ordered PbHf₀.₅Ti₀.₅O₃ [#107], at p = 7.5 GPa by r2SCAN → ΔV/V_0 -4.864 %
CdZn5STe5 [P3m1] by LDA → cell volume per atom 26 Å³/atom
ordered Sn₀.₁Si₀.₄Ge₀.₅ [#119] by PBE → hole effective mass (harmonic mean over directions) 0.100 mₑ
IrRh₂Co₉ [#189], (0001) in-plane biaxial strain of +2.25%, no out-of-plane cell relaxation by PBE (remark: doubtful: the average over energy may be far from the value at the Fermi level itself, and can even change the other way) → DOS near E_F (about ±0.4 eV) 1.171 states/eV per atom
SiGe [Pmma], +3% biaxial strain in the (010) plane by LDA → cell volume per atom 22 Å³/atom
ordered InP₀.₂₅As₀.₂₅Sb₀.₅ [#160], strained +3% in shear between [11̄00] and [0001] by PBEsol → strain energy per atom 1.756 meV atom⁻¹, τ 0.624 GPa
WTiSi₂ [#6], +1.6% strain applied along the [100] axis by PBEsol → lattice constant a 4.889 angstrom, lattice parameter b 3.987 angstrom, c lattice constant 11.79 angstrom, calculated density 8.321 g/cm³, nearest-neighbor distance averaged over all atoms 2.529 angstrom, shortest bond length from Si to its first coordination sphere 2.510 angstrom
CoPd [R-3m], at 3 GPa by AM05 → magnetic moment 1.1 μB/atom [measured: CoPd (phase not stated) at ambient pressure: saturation moment per atom 1.16 μB]
lithium thiophosphate [#121] by PBE → lattice constant a 5.598 angstrom, c lattice constant 10.23 angstrom, calculated density 1.865 g/cm³, nearest-neighbor distance averaged over all atoms 2.219 angstrom
lutetium tetraboride [#127] by r2SCAN → DOS near E_F (about ±0.4 eV) 0.100 states/eV per atom
ordered InSe₀.₅S₀.₅, sheet, -1.5% in-plane biaxial strain by RPBE (remark: doubtful) → CBM depth below vacuum 4.1 eV
YInGeSiO₇ [#1], +1% (001) biaxial strain by PBE → strain energy per atom 1.360 meV atom⁻¹, average in-plane stress (σ_xx + σ_yy)/2 (tensile > 0) 1.836 GPa
In₂GaAl₃N₆ [#156], at p = 2.5 GPa by PBEsol+D3(BJ) → conduction-band effective mass 0.18 mₑ
Sr₂AlBiO₆ [#225], at p = 6 GPa by r2SCAN → cell volume per atom 12 Å³/atom
RuCoNiPdSi₈ [#160] by PET-OMat-S (machine-learned potential) → ΔE_f -0.3 eV per atom
Ba₇V₆Al₇ [#164] by PBE → magnetic moment 0.0 μB/atom